Calculated properties

HSE06 hybrid DFT run on AsTe in Fm3̄m, cubic, uniaxially strained by +1% along [001] finished: density of states N(E) averaged over approximately EF ± 0.2 eV = 0.472 states/eV per atom, Fermi-surface average of vF = 16.30 10⁵ m/s, strain energy = 0.828 meV/atom, axial stress under uniaxial loading (tensile positive) = 1.302 GPa
MS-B86bl run on MgLa2FeO6 in C2/m, at 2 GPa finished: maximum local spin moment = 1.709 μ_B
vdW-DF2 run on BeHg3S4 in P-43m finished: modulus of rigidity (Hill average) = 18.53 GPa, polycrystalline Young's modulus (Hill) = 49.38 GPa, single-crystal elastic constant C11 = 64.75 GPa, single-crystal elastic constant C12 = 41.17 GPa, single-crystal elastic constant C44 = 25.10 GPa, VRH Poisson's ratio = 0.332
DFT-LDA run on In₂AlAs₃ in Cm, monoclinic (remark: doubtful: it includes the strain energy of another functional's geometry) finished: heat of formation = -0.28 eV/atom
GGA-PBEsol run on Cu₄Al₅ in P1̄, triclinic (remark: without LO-TO splitting) finished: highest phonon wavenumber at q = 0 (without LO–TO splitting) = 364 cm⁻¹
GGA-PBEsol run on BeMn₄Se₃Te₂ in Imm2, orthorhombic (remark: not the ground state) finished: heat of formation = -0.13 eV/atom
HSE06 hybrid DFT run on Y₂CoPt in P4/mmm, tetragonal, lattice parameters set to Y₂CoNi values finished: incompressibility = 98 GPa
GGA-PBEsol run on Cr₂Zn₂CoNi in Amm2, orthorhombic finished: heat of formation = 0.01 eV/atom
PET-OMat-S (machine-learned potential) run on SrPd₃Ge in Imma, orthorhombic finished: wavenumber of the lowest-lying optical phonon at the Brillouin zone centre (negative if imaginary) = 51.43 cm⁻¹
MACE-MPA-0 (machine-learned potential) run on Fe₄TiSi₃ in P4/mmm, tetragonal, +2% biaxial strain parallel to (001), zero out-of-plane strain finished: strain energy = 15.20 meV/atom, mean biaxial stress (tension positive) = 10.46 GPa
GFN1-xTB (tight binding) run on InGaP₂ in P3m1, trigonal, ε_biax = -3% in the (0001) plane finished: average volume per atom = 23.2 Å^3/atom
r2SCAN+SOC run on La₃In₄Ge₂ in C2/m, monoclinic, ε_biax = +3% in the (001) plane finished: density of states N(E) averaged over approximately EF ± 0.2 eV = 0.388 states/eV per atom
r2SCAN+rVV10 run on Na4SnP2 in R-3m finished: calculated bandgap energy = 0.00 eV
GGA-PBEsol run on P₂Ir₂O₇ in Fd3̄m, cubic finished: heat of formation = -0.75 eV/atom
SOGGA run on Cd3MgS3Se in P4/mmm finished: R(589 nm) = 30.21 %, index of refraction at 589 nm = 3.433, k at 589 nm = 0.159, index of refraction at 193 nm = 1.599, k at 193 nm = 1.882
r2SCAN meta-GGA run on MgZrF₆ in P4/mmm, tetragonal, ε_biax = +0.8% in the (001) plane finished: average volume per atom = 16.9 Å^3/atom
GGA-PBEsol run on Nb₃Fe₂Au in P4/mmm, tetragonal finished: total magnetic moment per atom = 0.07 μ_B/atom
r2SCAN meta-GGA run on Pt₄Al₅In in Cm, monoclinic finished: d_min(In–first shell) = 2.621 angstrom, maximum first-shell bond length around indium = 3.155 angstrom
HSE06 hybrid DFT run on Ni3Pd in I4/mmm finished: calculated bandgap energy = 0.00 eV
GGA-PBEsol run on RbCoO₂ in P6₃/mmc, hexagonal finished: average volume per atom = 11.7 Å^3/atom
PET-MAD-S 1.6 (machine-learned potential) run on Rb₂LiAuH₆ in I4/mmm, tetragonal finished: single-crystal elastic constant C44 = 17.00 GPa, VRH Poisson's ratio = 0.168, isotropic aggregate VP = 2.923 km/s, transverse wave speed cT in a polycrystalline solid = 1.847 km/s, Debye temperature derived from elastic moduli = 240.8 K
OFR2 run on Fe7Al in Fm-3m finished: average volume per atom = 11.7 Å^3/atom
mTASK run on BaZnGe2O6 in R-3, on the lattice of SrZnGe2O6 finished: electron effective mass = 0.44 m_e
HSE06 hybrid DFT run on TiCo₃B₂ in P6/mmm, hexagonal (remark: doubtful) finished: wavenumber of the lowest-lying optical phonon at the Brillouin zone centre (negative if imaginary) = 107.2 cm⁻¹